r²SCAN+rVV10 predicts that BiSc6Te5 (space group C2/m) has a Te 5s orbital occupancy per atom of 1.7, an E_F-referenced center of mass of the occupied Te 5s partial DOS of -12.95 eV, a Te 5p orbital occupancy per atom of 4.7 and an E_F-referenced center of mass of the occupied Te 5p partial DOS of -4.64 eV. r²SCAN+rVV10 predicts that Sn2ICl3 (space group C2/m) has a Sn 5s orbital occupancy per atom of 1.9, a VBM-referenced center of mass of the occupied Sn 5s partial DOS of -4.70 eV, a Sn 5p orbital occupancy per atom of 1.4, an I 5p orbital occupancy per atom of 5.2, a VBM-referenced center of mass of the occupied I 5p partial DOS of -1.50 eV and a Cl 3p orbital occupancy per atom of 5.4.